DFT results

Calculations on a surface Ru atom (bonded to 2 H and 9 Ru, and to N of the adsorbate; 0.1 Å above the adsorbate-free surface's top heavy atom; one of 2 alike) beside intact adsorbed Al(NMe2)3 on Ru(0001) slab with H adatoms in threefold fcc sites at full monolayer coverage (adsorbed at a surface density of 0.99 × 10¹⁴ per cm²) with RPBE ΔSCF on r²SCAN+rVV10 geometries (remark: its lab check passed, but had no case like this; a bond of the surface opens) yield a core-level Ru 3d5/2 binding energy (from the Fermi level, calibrated to one measured line) of 279.89 eV and a core-level Ru 3d5/2 binding-energy shift (relative to the substrate's own line) of -0.10 eV.